Q: What does VASP (RPBE) give for Pt/Pd(111) (ε = −1.5%)?
A: The d-band centre is -1.97 eV, the lowest exchange energy with the second layer is 0.04 eV, the height of OH above the scaling line is 0.31 eV, the overpotential of oxygen reduction is 0.526 V and the overpotential of hydrogen evolution is 0.20 V.

Q: What does our DFT code (PBE) give for a stack of Pt3Sn on ruthenium on platinum (111) at 100 °C under a strain of −2%?
A: The d-band centre is -2.90 eV, the lowest exchange energy with the second layer is 0.55 eV, the CO adsorption energy is -1.03 eV, the C-O stretch of atop CO is 2059 cm⁻¹ and the CO coverage is 0.25 ML.

Q: What does VASP (RPBE) give for the Pd3Au overlayer on Ir(111) (+1.5% strain, 120 °C)?
A: The d-band centre is -1.94 eV, the lowest exchange energy with the second layer is 1.00 eV, the M-CO stretch of atop CO is 418 cm⁻¹ and the C-O stretch of atop CO is 2065 cm⁻¹.

Q: What does RPBE give for +2% strained Rh(111) at 180 °C?
A: The d-band centre is -1.69 eV, the lowest exchange energy with the second layer is 0.00 eV and the CO adsorption energy is -1.63 eV.

Task: estimate the RPBE result for the Pd3Au/Rh(111) surface.
Answer: d-band centre -2.14 eV, lowest exchange energy with the second layer 0.66 eV and height of OH above the scaling line 0.17 eV

Task: estimate the RPBE result for Au/Ir/Pd(111) (ε = +1.1%).
Answer: d-band centre -3.51 eV, lowest exchange energy with the second layer 0.80 eV and dissolution potential 1.63 V

Q: What does VASP (RPBE) give for Rh/Ir(111)?
A: The d-band centre is -1.82 eV, the lowest exchange energy with the second layer is -0.02 eV, the height of OH above the scaling line is -0.07 eV and the overpotential of oxygen reduction is 1.25 V.